DFT results

Calculations on the (11-20) surface of HfTi3Bi2P2 (P3m1) (7.3 Å film) with PBEsol yield a computed band gap of 0.00 eV.